First-principles data

Calculations on solid Zr(C5Me5)(CH6B)3 (CH6B has SMILES [BH3-]C) (crystal type: molecular, space group: P43, formula units per primitive cell: 4) with rev-vdW-DF2 yield a mean distance between bonded zirconium and carbon atoms of 2.522 Å, a mean distance between bonded zirconium and boron atoms of 2.375 Å, a shortest intermolecular B···H distance of 2.78 Å, a shortest intermolecular H···H distance of 2.14 Å and a shortest intermolecular C···H distance of 2.86 Å.